Calculated properties

transition-state theory on rev-vdW-DF2//r2SCAN+rVV10 gives Mo(CO)6 adsorbed on a full inhibitor layer of trimethoxy(propyl)silane (bound by Si(nPr)(OMe)3 + H* → SiC5H13O2* + CH4O; 2.8 per nm²), less one molecule per cell, on a-SiO2 with an OH site density of 4.1 sites/nm² (1.45 nm² supercell) (remark: not checked against measurements; one patch of a glass that a learned potential made; the slab has a lower form; with estimated vibrations) an Arrhenius activation energy of molecular desorption at 250 °C of 0.45 eV, a log10(k_des/s⁻¹) for molecular desorption at 150 °C of 11.0, a log10(k_des/s⁻¹) for molecular desorption at 250 °C of 12.1 and a log10(k_des/s⁻¹) for molecular desorption at 350 °C of 12.8. transition-state theory on r2SCAN+rVV10 gives tricarbonyl(cycloheptatriene)molybdenum adsorbed on a full inhibitor layer of acetic acid (bound by AcOH + NH2* → C2H3O2* + NH3; 4.3 per nm²), less one molecule per cell, on a-Si3N4 with 4.3 NH2/nm² and 4.3 NH/nm² (1.16 nm² supercell) (remark: not checked against measurements; one patch of a glass that a learned potential made; the slab has a lower form; with estimated vibrations) an Arrhenius activation energy of molecular desorption at 250 °C of 0.74 eV, a log10(ν_des / s⁻¹) for desorption of the intact molecule at 250 °C of 17.9, a log10(k_des/s⁻¹) for molecular desorption at 150 °C of 9.0, a log10(k_des/s⁻¹) for molecular desorption at 250 °C of 10.8 and a log10(k_des/s⁻¹) for molecular desorption at 350 °C of 11.9.